Calculated properties

CH3CH2C on Al-terminated D0₂₃-ZrAl3(110)
functional: rev-vdW-DF2
minimum bond length from adsorbed-species carbon to surface aluminum: 1.92 Å
minimum bond length from adsorbed-species carbon to surface zirconium: 2.53 Å
longest intra-adsorbate C-C bond length: 1.55 Å
longest intra-adsorbate C-H bond length: 1.11 Å